Computed values

- zinc-blende germanium carbide: r2SCAN+rVV10 magnetic moment 0.00 Bohr magnetons per atom
- rhombohedral Al₁₅Ga₁₆Si₂As₃₁ [R3m], (0001) surface plane: r2SCAN meta-GGA (remark: may be polar) E_surf 0.93 J/m2
- orthorhombic CdBiO₂I [Cmcm]: r2SCAN meta-GGA volume 21.3 A^3/atom
- cubic AgCaAsS₃ [P2₁3], substitutional phosphorus impurity at the sulfur site (P_S): the study of a defect (r2SCAN, along one configuration coordinate) RT width of the acceptor PL band 0.40 eV, HR factor of the defect 14.7
- beta-V₃S: r2SCAN meta-GGA volumetric mass density 6.17 g/cc, decomposition energy (negative if stable) 32 meV per atom, atomization energy per atom 4.87 eV per atom, N(E_F) 0.63 per eV per atom
- rhombohedral Mo₂Ra₃O₉ [R3̄c]: HSE06 hybrid DFT computed VBM–CBM gap 4.34 eV
- alpha-lithium ditellurite: r2SCAN meta-GGA computed VBM–CBM gap 3.78 eV
- CoZn3 [Pm-3m]: r2SCAN+rVV10 maximum local magnetic moment 1.49 μ_B, magnetization 0.00 T, absolute spin polarisation at the Fermi level 0.00 %, ferromagnetic stabilization energy relative to the lowest competing magnetic order -97 meV per magnetic atom
- Sc2InSe [P63/mmc], (10-10) surface: r2SCAN meta-GGA WF 3.29 eV
- rhombohedral Ta₂HfB₂C₂ [R3̄m]: r2SCAN meta-GGA volumetric mass density 13.15 g/cc, decomposition energy (negative if stable) 17 meV per atom, atomization energy per atom 7.98 eV per atom, N(E_F) 0.14 per eV per atom
- GeSb2S4 [R-3m]: r2SCAN+rVV10 magnetic moment 0.00 Bohr magnetons per atom
- monticellite (calcium magnesium orthosilicate): NEVPT2 Ni²⁺ ³T_2 absorption band energy 0.99 eV, E(³T_1(F)) of Ni²⁺ 1.70 eV, Ni²⁺ ³T_1(P) band position 3.31 eV
- orthorhombic WScC₂ [Pnma]: r2SCAN meta-GGA volumetric mass density 8.97 g/cc, decomposition energy (negative if stable) 49 meV per atom, atomization energy per atom 7.23 eV per atom, N(E_F) 0.30 per eV per atom
- tetragonal SnPd₂Tb₂ [P4/mbm]: r2SCAN meta-GGA G 33 GPa, elastic modulus (E) 89 GPa
- hexagonal NiScEr [P6̄2m], (101̄0) surface plane, non-spin-polarized: r2SCAN meta-GGA E_surf 1.31 J/m2
- Co3Ni2CuTe2 [P3m1]: r2SCAN meta-GGA magnetic moment 0.00 Bohr magnetons per atom
- Ta2Ir3Zn2 [I4/mmm]: r2SCAN meta-GGA volumetric mass density 17.00 g/cc, decomposition energy (negative if stable) 77 meV per atom, atomization energy per atom 6.22 eV per atom, N(E_F) 0.57 per eV per atom
- monoclinic Al₃Pt₁₇Fe₁₀ [C2]: r2SCAN meta-GGA ΔE_f -0.45 eV per atom
- orthorhombic TaSc₄N₅ [Immm], (010) surface plane: r2SCAN meta-GGA (remark: on (010), next to N and Sc) r2SCAN H₂* dissociation barrier 0.56 eV, activation barrier E_a for dissociative adsorption of H₂(g) calculated with the r2SCAN functional 0.47 eV, r2SCAN dissociative adsorption energy of H₂ (adjacent fragments) 0.29 eV, TS energy for H₂ bond scission calculated with the r2SCAN meta-GGA 0.47 eV
- monoclinic Al₂Ga₄AuAg₂Li₃O₁₂ [C2/m]: r2SCAN meta-GGA computed direct band gap 2.17 eV
- rhombohedral TaErCa₂O₆ [R3], (112̄0) surface plane: HSE06, as a correction to r2SCAN (remark: a learned potential puts a cut that couldn't be used 0.35 J/m² lower; 4f levels left out) electron affinity χ calculated with HSE06 1.16 eV, HSE06 depth of the valence band maximum below the vacuum level 7.54 eV
- Lu2Mg2Ga2HfGeO12 [Ibca]: HSEsol computed direct band gap 5.23 eV, volumetric mass density 7.18 g/cc, decomposition energy (negative if stable) 80 meV per atom
- rhombohedral Co₄Ge [R3̄m]: r2SCAN meta-GGA incompressibility 196 GPa
- Sc2Ga5RhO12 [P-1], carriers: electrons: HSE06 with spin-orbit coupling where it matters electron band mass 1.10 m0
- tetragonal SnRu₂Sc₃Cs [I4/mmm], non-spin-polarized: r2SCAN meta-GGA volume 29.8 A^3/atom
- hexagonal Y₂Ge₃O₉ [P6₃/m]: r2SCAN meta-GGA G 11 GPa, elastic modulus (E) 33 GPa
- cubic SnLi₃ [Fm3̄m], (210) surface plane: r2SCAN meta-GGA E_surf 0.75 J/m2
- triclinic Re₈KTe₈Se₈Cl₃₁ [P1]: HSE06+D3 volume 26.7 A^3/atom
- K4Sc14S21 [C2/m]: r2SCAN meta-GGA volumetric mass density 2.81 g/cc, decomposition energy (negative if stable) 9 meV per atom, atomization energy per atom 5.26 eV per atom, N(E_F) 0.26 per eV per atom
- hexagonal zinc telluride [P6₃mc]: r2SCAN+rVV10 ΔE_f -0.53 eV per atom [experiment: ZnTe (zincblende, F-43m): formation enthalpy -119.2 kJ/mol (298 K)]
- orthorhombic Pt₄Mn [Cmmm]: r2SCAN meta-GGA volume 15.0 A^3/atom
- tetragonal Zn₂CdAs₂ [P4₂/nmc]: r2SCAN meta-GGA incompressibility 62 GPa